Crystal	System	Functional	Remark	Molecular adsorption energy (negative if bound) [eV]
methyl-terminated amorphous SiO2 with residual OH (2.8 Si-CH3 and 1.4 OH per nm²), a model of SiOCH	MoO2Cl2 adsorbed on a full inhibitor layer of (dimethylamino)trimethylsilane (bound by SiMe3(NMe2) + H* → SiC3H9* + C2H7N; 0.7 per nm²), supercell area of 1.45 nm²	r²SCAN+rVV10	not checked against measurements; one patch of a glass that a learned potential made; the slab may have a lower form	-0.47